Simulation summary

Crystal; Symmetry; Functional; Remark; Energy of mixing from ScAsS4 and AlAsS4 in the I-4 structure [meV/atom]
ScAl₃As₄S₁₆; I4̄, tetragonal; r2SCAN+D3(BJ)-ATM; doubtful: the cell and its end members may not have kept one structure; 4.960